Simulation summary

[r²SCAN] orthorhombic CrSi4Ti in #22: volume per atom = 12.9 A^3/atom
[r2SCAN+U+rVV10] monoclinic Cl6KNaTi in #4: volume per atom = 24.7 A^3/atom
[HSE] tetragonal BaGe2O12Sr3Ti2 in #123: calculated minimum direct energy gap = 3.39 eV, calculated E_gap with SO coupling = 3.00 eV
[r²SCAN] melilite-type Be2F7LiNa2(102) slab: surface formation energy = 0.44 J m-2